We ran r²SCAN+rVV10 on Ba7Tl13ZnS14 in R3 and found that its lattice parameter a is 11.64 Å and its cell parameter along the c axis is 27.01 Å.

When PbPdF4 (I4/mcm) is measured, a = 5.873, c = 10.833 Å (KBrF4 type). When PbPdF4 in I4/mcm is calculated with r²SCAN, the lattice parameter a is 5.897 Å and the cell parameter along the c axis is 10.78 Å.

When Sb substituting for Se (next to 3 Nb) in NbMoS2Se2 in P3m1 (1 in 8) is calculated with r²SCAN+D3(BJ), the lattice parameter a is 3.279 Å, the cell parameter along the c axis is 12.93 Å, the ⟨dNN⟩ (dopant site, 3-fold coordination) is 2.923 Å and the change in average atomic volume is 0.681 %.

We ran r²SCAN on SrY2Te4 in P2/m and found that its lattice parameter a is 7.579 Å, its b-axis length is 4.465 Å and its cell parameter along the c axis is 8.068 Å.

We ran r²SCAN on Ga_Au (next to 2 In, 4 Mg and 3 Y) in Mg2Y3Au3In in Cm (1 in every 9 substituted) and found that its lattice parameter a is 7.665 Å, its b-axis length is 13.22 Å, its cell parameter along the c axis is 4.025 Å, its ⟨dNN⟩ (dopant site, 9-fold coordination) is 2.906 Å and its change in average atomic volume is -0.033 %.

When Se_Br (next to 3 Mn) in MnFeBr4 in R-3m (1 in every 16 substituted) is calculated with r²SCAN+rVV10, the lattice parameter a is 3.757 Å, the cell parameter along the c axis is 37.50 Å, the ⟨dNN⟩ (dopant site, 3-fold coordination) is 2.525 Å and the change in average atomic volume is -0.571 %.

We ran r²SCAN on a 2D slab of SnO2 (tin dioxide) and found that its lattice parameter a is 3.196 Å and its thickness between the outermost atoms is 1.988 Å.

When MgMnVP2O8F2 in P-1 is calculated with r²SCAN, the lattice parameter a is 5.119 Å, the b-axis length is 5.392 Å and the cell parameter along the c axis is 7.214 Å.

When CaYAgIn in F-43m is calculated with r²SCAN, the lattice parameter a is 7.446 Å.

When K2SrCd2O4 in C2/m is calculated with r²SCAN, the lattice parameter a is 12.59 Å, the b-axis length is 3.729 Å and the cell parameter along the c axis is 8.999 Å.

When Sc_Y (site 1 of 2) in Y2Te3 (yttrium(III) telluride) in Fddd (1 in every 16 substituted) is calculated with r²SCAN, the lattice parameter a is 8.753 Å, the b-axis length is 12.32 Å, the cell parameter along the c axis is 26.07 Å, the ⟨dNN⟩ (dopant site, 6-fold coordination) is 2.975 Å and the change in average atomic volume is -0.787 %.

We ran r²SCAN on Ca substituting for Na in NaO4I in C2/c (1 in 4) and found that its lattice parameter a is 7.497 Å, its b-axis length is 11.72 Å, its cell parameter along the c axis is 5.302 Å, its ⟨dNN⟩ (dopant site, 8-fold coordination) is 2.478 Å and its change in average atomic volume is -0.205 %.